DFT results

With GFN1-xTB (tight binding), we obtain for ordered Ga0.75Al0.25P0.25As0.75 (space group P3m1) (-2% biaxial strain in the (0001) plane) an atomic volume of 22.3 Å³ per atom.
With HSE06, we obtain for FrHgLiS2 (space group I-4m2) a calculated electronic band gap of 2.06 eV.